Simulation summary

Compound, Case, Method, Remark, Solute segregation energy from its most stable site in bulk Mo to the most favourable segregation site (negative for exothermic segregation) [eV]
Ni-doped Σ3 (110) twist grain boundary of bcc Mo, 1.19 solutes per nm² of boundary, r2SCAN meta-GGA, this method missed its lab check, -0.40